{"compound": "orthorhombic Ti₁₂CO₃N₂", "space_group": "Cmm2, no. 35", "system": "pressure: 2.5 GPa", "method": "DFT-HSE06", "theoretical band gap [eV]": 0.0}
{"compound": "rhombohedral MgMnF₆", "space_group": "R3̄, no. 148", "system": "pressure: 10 GPa", "method": "GW (G0W0@r2SCAN)", "theoretical band gap [eV]": 6.3}